DFT results

According to r2SCAN+D3(BJ), a neutral Te-on-Se antisite in TeSe2 [C2] (24-atom cell) has a computed largest spacing between adjacent energy levels near the Fermi level of 0.750 eV and a computed ε(lowest unoccupied) − ε(highest occupied) of 0.750 eV.
At the PBEsol level, Cs2LiSb [Cmcm] shows a formation energy of -0.49 eV/atom.
At the r²SCAN level, a (001)-oriented surface of Ba5Sb4 [No. 64] (18.0 Å slab) shows a surface formation energy of 0.41 J m-2.
At the HISS level, MnFe2Ni2 [No. 166] shows a magnetic moment of 2.37 μ_B/atom.
According to r²SCAN, MgZn2HgSeTe3 [No. 6] has a formation energy of -0.67 eV/atom.
According to vdW-DF, Y2Sc3InN6 [No. 25] has a computed largest spacing between adjacent energy levels near the Fermi level of 0.568 eV and a computed ε(lowest unoccupied) − ε(highest occupied) of 0.568 eV.
At the SCAN+rVV10 level, VTiTaO6 [No. 102] shows a highest spin magnetic moment among all atomic sites of 1.765 μB.
At the r2SCAN+D3(BJ) level, Ba2Ag3GaAl4 [No. 21] shows a density of states N(E) averaged over approximately EF ± 0.4 eV of 0.531 states/eV per atom.
According to rev-vdW-DF2, Ga on the Sn site in ZrIrSn [No. 190] (1 of 12 replaced) (remark: doubtful: it includes the strain energy of another functional's geometry) has a substitutional energy of -0.70 eV.
According to vdW-DF3-opt2, a (100)-oriented surface of barite-type potassium borofluoride (8.6 Å slab) has an E_vac − E_VBM of 8.58 eV.
According to HSE06, a neutral Li antisite on the Zr site in Rb2Li2ZrTe4 [No. 5] (36-atom host supercell) has a computed largest spacing between adjacent energy levels near the Fermi level of 1.658 eV, a computed ε(lowest unoccupied) − ε(highest occupied) of 0.000 eV, a total magnetization of the cell of 1 μB and a highest spin magnetic moment among all atomic sites of 0.176 μB.
According to B3LYP, Ag substituting for Ca in CaSO4 [I41/a] (1 in 8) has a computed largest spacing between adjacent energy levels near the Fermi level of 5.552 eV, a computed ε(lowest unoccupied) − ε(highest occupied) of 0.852 eV, a total magnetization of the cell of 1 μB and a highest spin magnetic moment among all atomic sites of 0.455 μB.
At the r²SCAN level, the (110) surface of Y3AlN [Cmcm] (13.6 Å film) shows a workfunction of 2.79 eV.
According to PET-OMat-S (machine-learned potential), In4Ga2SbP5 [No. 12] has a Hill-averaged shear modulus GH of 27.11 GPa, a Young's modulus (Voigt–Reuss–Hill average) of 71.30 GPa, a maximum zone-centre vibrational frequency of the computational cell of 232.2 1/cm, a ν_VRH of 0.315, a longitudinal sound velocity vl (polycrystalline) of 4.176 km s⁻¹ and a polycrystalline transverse sound velocity of 2.170 km s⁻¹.
At the LDA level, a neutral missing In atom in CaMgIn [No. 139] (30-atom host supercell) shows a density of states N(E) averaged over approximately EF ± 0.4 eV of 0.637 states/eV per atom.
At the r2SCAN+rVV10 level, Co substituting for Ge (8-fold site) in Ca5Ge3O [Fmmm] (1 in 12) shows a substitutional energy of 2.72 eV.
According to PBEsol, As on the Si site in ZrCoSi [No. 129] (1 of 8 replaced) has a density of states N(E) averaged over approximately EF ± 0.4 eV of 0.724 states/eV per atom.
At the r2SCAN+rVV10 level, a sheet of HfMoSn3Se10 [Cm] (1 layer) (remark: doubtful) shows a workfunction of 5.64 eV.
At the r²SCAN level, neutral interstitial O in YInAl2N4 [No. 82] (40-atom host supercell) shows a computed largest spacing between adjacent energy levels near the Fermi level of 2.187 eV and a computed ε(lowest unoccupied) − ε(highest occupied) of 2.187 eV.
At the SOGGA11 level, In on the Cd site in TlCdZrF7 [No. 63] (1 of 4 replaced) (remark: doubtful: it includes the strain energy of another functional's geometry) shows a substitutional energy of 1.04 eV.
At the r²SCAN level, CsUTiTe5 [Pmma] shows a density of states N(E) averaged over approximately EF ± 0.4 eV of 0.445 states/eV per atom, an electron spin polarization in an energy window around EF of 45.78 % and a highest spin magnetic moment among all atomic sites of 2.124 μB.
At the PET-OMAD-S (machine-learned potential) level, Lu substituting for Y in Y3Rh2NiIn3 [P31m] (1 in 9) shows a substitutional energy of 0.17 eV.
According to r²SCAN, EuAgSeF [No. 129] has a magnetic moment of 1.75 μ_B/atom.
At the PBEsol level, BaSrAg6In [P3m1] shows an incompressibility of 58 GPa.
According to r²SCAN, N on the O site (site 1 of 2) in AuBiOSe [No. 4] (1 of 8 replaced) has a computed largest spacing between adjacent energy levels near the Fermi level of 0.890 eV and a computed ε(lowest unoccupied) − ε(highest occupied) of 0.000 eV.
According to PBEsol, Fe2Co3Ga [P-3m1] has an atomic volume of 11.1 Å³/atom.
According to LDA, a (100)-oriented surface of Pb3SnSe4 [No. 139] (6.1 Å slab) (remark: doubtful: it includes the strain energy of another functional's geometry) has a surface formation energy of 0.22 J m-2.
At the HSE06 level, HgIn2PbI2Cl2 [No. 8] shows a computed E_gap of 1.82 eV.
At the HSE06 level, Ga on the In site (10-fold site) in Ag4In5 [No. 12] (1 of 15 replaced) shows a density of states N(E) averaged over approximately EF ± 0.4 eV of 0.260 states/eV per atom.
According to r²SCAN, Pt5AgZn4 [No. 123] has a density of states N(E) averaged over approximately EF ± 0.4 eV of 0.253 states/eV per atom.
According to r²SCAN, Ni on the Pd site in BaPdCuGa2 [No. 67] (1 of 6 replaced) has a substitutional energy of 0.97 eV.
At the r²SCAN level, La on the Ba site in BaPt2Zn2 [No. 139] (1 of 5 replaced) shows a substitutional energy of -0.82 eV.